Simulation summary

With HISS, we obtain for Co on Zr's site in monoclinic ZrO2 [P21/c] (net spin 5 μB at charge +2 and 4 μB at charge +1) (remark: the same atoms are lower as another defect; the spin is unsure; such values missed their lab check) an energy released on relaxing charge state +2 from the equilibrium geometry of charge state +1 to its own of 1.11 eV, a mean number of phonons emitted (Huang–Rhys factor) on relaxing in charge state +2 from the charge +1 geometry of 27, a 1D effective phonon energy ħΩ, charge +2, +2/+1 CCD of 35 meV, an energy released on relaxing charge state +1 from the equilibrium geometry of charge state +2 to its own of 1.61 eV, a mean number of phonons emitted (Huang–Rhys factor) on relaxing in charge state +1 from the charge +2 geometry of 42 and a 1D effective phonon energy ħΩ, charge +1, +2/+1 CCD of 34 meV. Calculations on an isolated S⁰–Ga⁰ atom pair (spin treatment: unrestricted, state: lowest found) with scalar-relativistic r²SCAN yield a net number of unpaired spins at a separation of 0.2 Å of 3, a net number of unpaired spins at a separation of 0.25 Å of 3, a net number of unpaired spins at a separation of 0.3 Å of 1, a net number of unpaired spins at a separation of 0.35 Å of 3, a net number of unpaired spins at a separation of 0.4 Å of 3 and a net number of unpaired spins at a separation of 0.45 Å of 1. With r²SCAN+rVV10, we obtain for initially unpassivated InP(110) with hydrogen adsorbed to an areal density of 4.1 atoms/nm² (1.47 nm² surface cell) (remark: from a provisional projection) a baseline mean ICOHP per surviving In–P back bond, prior to modification, surface In that goes on to bond 1 added H of -4.89 eV and an avg. ICOHP (In–P back bonds, intact), after modification, surface In bound to 1 added H of -4.20 eV. Calculations on the gas-phase reaction Ti(NMe2)3(SH) → Ti(NMe2)3 + SH with a collision-limit estimate on ωB97M(2)//PBE0-D3(BJ) (remark: not checked against measurements) yield a log10 of the upper limit to the high-pressure-limit rate constant (s⁻¹) at 200 °C of -23.3, a log10 of the upper limit to the high-pressure-limit rate constant (s⁻¹) at 300 °C of -16.2 and a log10 of the upper limit to the high-pressure-limit rate constant (s⁻¹) at 400 °C of -11.3. Calculations on B_i in amorphous Ta2N (initially placed in the largest voids and relaxed, averaged over sites) with DFT (r2SCAN) (remark: this method missed its lab check; a learned potential made the glass; some hops end in hardly any well; the glass settled further at some sites; single hops understate the barrier to diffusion) yield an Em of the easiest single hop of 1.26 eV and an E_sol at the saddle point of the easiest hop, referenced to bulk B of 0.72 eV. With scalar-relativistic r²SCAN, we obtain for an isolated K⁰–Mo⁰ atom pair (lowest electronic state found, classical scattering, repulsive part of the potential, Mo projectile on a stationary K target, lab-frame energy) (remark: not checked against measurements) a nuclear stopping power per unit atomic number density at 345 eV of 579 eV Å², a nuclear stopping power per unit atomic number density at 1036 eV of 1050 eV Å², a nuclear stopping power per unit atomic number density at 3454 eV of 1820 eV Å² and a nuclear stopping power per unit atomic number density at 10362 eV of 2650 eV Å². With ωB97M-V/SMD//B3LYP-D4, we obtain for the second transition state in the aqueous cleavage of the Si-N bond of SiF3-NH2 (a cluster model of silicon nitride) by HF2⁻ (3 further explicit waters, etchant at 1 mol/L, associative path; at this point: 2 H transfers) a Si-N Wiberg bond order (bond to the leaving group) of 0.66, a net atomic charge of the silicon centre from intrinsic atomic orbitals of 2.04 e and an IAO-derived partial atomic charge on the N being displaced of -0.94 e. Calculations on Zr_Si at the (110) APB in cubic SiC [F-43m] (after shear displacement parallel to the boundary plane, starting from the ideal structure, defect charge q = 0) with DFT (r2SCAN) (remark: not checked against measurements; the reference site may not be converged) yield a ΔE_seg (site adjacent to the fault plane, nearest position, negative = segregation favored) of 0.372 eV and a minimum segregation energy among sites near the fault, negative if attractive of -0.584 eV. Calculations on gaseous BCl(NH2)2 (name: diaminochloroborane) with B2GP-PLYP-D3(BJ)//ωB97X-D3(BJ) yield an IE_v of 9.79 eV. Calculations on the gas-phase reaction SiCl2(NMe3) → SiCl2 + NMe3 with a collision-limit estimate on PBE0-D3(BJ) (remark: not checked against measurements) yield a log10 of the upper limit to the high-pressure-limit rate constant (s⁻¹) at 200 °C of 5.5, a log10 of the upper limit to the high-pressure-limit rate constant (s⁻¹) at 300 °C of 7.8 and a log10 of the upper limit to the high-pressure-limit rate constant (s⁻¹) at 400 °C of 9.3. Calculations on the gas-phase reaction Zn(CF3)2 → Zn(CF3) + CF3 with PBE0-D3(BJ) (remark: the same calculation in ωB97M-V missed its lab check) yield a bond dissociation enthalpy, ΔH_298 of 274.5 kJ/mol and an entropy change of the reaction at 298 K and 1 bar of 177 J/(mol K). Calculations on single Au atom on freestanding pristine monolayer NbS2 in the 1H phase (relaxed adsorption geometry) with rev-vdW-DF2 yield an atoms-in-molecules (AIM) charge on Au of 0.24 e, a μ_Au (Hirshfeld) of 0.00 μB, a net spin moment of 0 μB, a r_min(Au–S) of 2.47 Å and a r_min(Au–Nb) of 2.92 Å. Calculations on wz-AlN with a cation-site Sc concentration of 33.3% (zero pressure, one Al32Sc16N48 SQS, single-domain state) with r²SCAN+rVV10 yield an elastic stiffness constant C11 of 314 GPa, an elastic stiffness constant C12 of 152 GPa, an elastic stiffness constant C13 of 135 GPa, an elastic stiffness constant C33 of 209 GPa and an elastic stiffness constant C44 of 103 GPa. With LAK on r²SCAN geometries, we obtain for an O atom (bonded to 1 In, 1 Ga and 1 Zn; 2.57 Å from the defect) at interstitial H (charge -1; as a hydroxyl; nearest metals Zn at 2.5 Å, In at 2.7 Å, In at 2.7 Å, Zn at 3.1 Å and In at 3.3 Å) in low-density amorphous InGaZnO4 (5.24 g/cm³) (remark: such values missed their lab check; a learned potential made the glass; it may ionize in a larger cell; metals trap two of the electrons, and in HSE06 such forms are almost never as stable as charge +1; includes a lasting rearrangement of the glass) a nuclear quadrupole coupling constant C_Q of ¹⁷O of 3.73 MHz. Calculations on wz-GaN with a cation-site Sb concentration of 4.17% (cell and ions relaxed to zero stress, single Ga46Sb2N48 SQS cell) with DFT (PBEsol) (remark: not checked against measurements) yield a c-axis longitudinal speed of sound under open-circuit conditions of 7.47 km s⁻¹. Calculations on an adlayer of OH on Si-terminated tetragonal WSi2(112) (1.24 nm² cell) with rev-vdW-DF2 (remark: the surface itself rearranges; at best metastable in rev-vdW-DF2; lies above a mixture of thinner and denser layers in rev-vdW-DF2) yield a work function at an adsorbate density of 12.9 nm⁻² of 3.95 eV and an average QTAIM (Bader) charge per adsorbate at 12.9 nm⁻² of -0.81 e.